1. SiH₃Cl* dissociation to SiH₃* + Cl* on the (111) face of Si-terminated CoSi₂ carrying 3.6 CO per nm², surface cell area 1.12 nm²: rev-vdW-DF2 breaking Si-Cl bond distance at the TS 2.32 angstrom, imaginary frequency of the transition state (magnitude, rigid slab) 208 1/cm, net Bader charge on the adsorbate in the activated complex -0.19 e, ΔE_ZPE‡ for the forward reaction -0.02 eV